DFT results

crystal  symmetry  theory  remark  mixing enthalpy with respect to I4/mmm Ni4Zn3Ge and I4/mmm Ni4Hg3Ge [meV atom⁻¹]
ordered Ni4Zn0.5Hg2.5Ge  No. 38  DFT (PBEsol)  doubtful: the cell and its end members may not have kept one structure  28.65